Computed values

- NbTaAsP in Pmm2, +1.6% strain applied along the [010] axis: PET-OMAD-S (machine-learned potential) energy relative to the unstrained structure 2.238 meV per atom, uniaxial stress (+ tensile, − compressive) 2.824 GPa
- rutile vanadium(IV) oxide: GGA-PBEsol DOS within ~0.2 eV of EF 0.502 states/eV per atom, spin polarisation in the vicinity of the Fermi level 82.85 %, highest spin magnetic moment among all atomic sites 1.014 Bohr magnetons
- Hf3SSe5 in P3m1, at 1 GPa: PBE+D3(BJ) theoretical Eg^dir 1.174 eV
- MgZnNI in R3m, at 8 GPa: PBE+D3(BJ) (remark: doubtful: the gap is so narrow that the bands may be crossed or inverted) theoretical Eg^dir 0.043 eV